[r2SCAN] Na4MoSe5 [P213], spin-unpolarized: volume = 26.7 Å³ per atom
[r2SCAN] Ti2VAl [Fm-3m], no spin: bulk modulus = 137 GPa
[r²SCAN+rVV10] CrRuTe3 [Imm2] (remark: the magnetic order is undecided): largest atomic moment = 3.53 μB, magnetisation = 0.36 T, size of the spin polarisation at Fermi level = 100 %, lead of parallel spins over the best other order = 0.0 meV per magnetic atom
[r2SCAN] V4CoGa3 [P-4m2]: energy of formation = -0.22 eV per atom
[diffusion Monte Carlo on cohesion (with LDA's fixed nodes)] Sb2F7 [P21/m]: cohesive energy by diffusion Monte Carlo = 3.71 eV per atom
[r2SCAN] CoNi3Be4 [I4/mmm]: bulk modulus = 204 GPa
[r²SCAN+rVV10] PtSnO4(CO2) [Pmn21]: computed least direct gap = 0.92 eV
[r2SCAN] D019 Fe3Ge [P63/mmc]: bulk modulus = 141 GPa
[AFQMC on cohesion (against r²SCAN+rVV10)] TeSeO4 [Cc]: correction by AFQMC to the cohesive energy = -0.17 eV per atom
[r2SCAN] BaYGe2 [P21/c], spin-unpolarized: volume = 28.2 Å³ per atom
[r²SCAN+DMFT at 600 K with a fixed double counting] GdHf4Fe5 [P4/mmm], double counting: fixed, bands: r2scan, kelvin: 600: magnetic ions' share of the states at the poorer edge of the gap by DMFT, taken as 0 if there is no gap or a wide band sets it = 0.00 %
[r2SCAN] MnCrTh2S6 [P21/c]: net moment = 0.00 μB per atom